With PBEsol on r²SCAN geometries, we obtain for the nickel interstitial (Ni$_{i}$) in dimolybdenum carbide (Pbcn) (remark: not checked against measurements) a solution energy of Ni relative to bulk Ni of 3.10 eV.